Calculated properties

Calculations on LaSr₃Zn₄ in P4/mmm with r2SCAN meta-GGA yield a volume of 28.5 Å³/atom.
With r2SCAN meta-GGA, we obtain for Cu₃Ga₈Pd in Pm3̄m an interband ε2 (3 eV) of 11 and an interband ε2 (5 eV) of 4.1.
Calculations on Sr3Ni2As4 in C2/m with r2SCAN meta-GGA yield a colour CIELAB (L*) of 72, a colour CIELAB (a*) of 0.00, a colour CIELAB (b*) of 5 and a colour CIELAB (C*) of 5.
With r²SCAN+rVV10, we obtain for Au₂Cs₈S₃ in Cmmm a volume of 44.3 Å³/atom.
With r²SCAN+rVV10 shifted to the HSE06 gap, we obtain for AsHRb₂Zn in P2₁/m a refractive index at long wavelengths of 2.30, an electronic permittivity of 5.30, a refractive index at 589 nm of 2.67, a birefringence at long wavelengths of 0.486, a birefringence at 589 nm of 0.849 and an onset of direct absorption at 1 per μm of 2.49 eV.
With r2SCAN meta-GGA, we obtain for Ba2Pt2In in Immm a log moment slope with log volume of -2.09 and a hydrostatic bulk modulus of 56.4 GPa.
With r2SCAN meta-GGA, we obtain for Mn in Cmcm a reflectance (450 nm) of 42 %, a reflectance (550 nm) of 45 %, a reflectance (633 nm) of 40 % and a reflectance (650 nm) of 40 %.
Calculations on Ca₄In₂O in I4₁/amd with r2SCAN meta-GGA yield a mean Bader charge (Ca) of 1.30 e, a mean Bader charge (In) of -1.82 e and a mean Bader charge (O) of -1.58 e.
Calculations on Rb2MoS3 in P-1 with r²SCAN+rVV10 yield a field gradient Vzz (Mo) of -5.60 ×10²¹ V/m², a field gradient's asymmetry (Mo) of 0.40, a quadrupole coupling size (Mo) of 2.98 MHz and a highest NQR line (Mo) of 0.868 MHz.
With r²SCAN+rVV10, we obtain for AuBa₂Bi₄Pd₃ in P4̄m2 a states at Fermi level with spin-orbit coupling of 0.43 per eV per atom.
With r2SCAN meta-GGA, we obtain for MgSSc₂ in R3̄m a plasma frequency of 3.17 eV, a rms Fermi velocity of 3.48 ×10⁵ m/s, a resistivity times mean free path of 18.4 ×10⁻¹⁶ Ω m², a lowest plasma frequency of 3.15 eV, a highest plasma frequency of 3.21 eV and a resistivity times mean free path along best axis of 18.2 ×10⁻¹⁶ Ω m².
With r2SCAN meta-GGA, we obtain for pyrite-type N₂Pd a reflectance (450 nm) of 51 %, a reflectance (550 nm) of 49 %, a reflectance (633 nm) of 63 % and a reflectance (650 nm) of 66 %.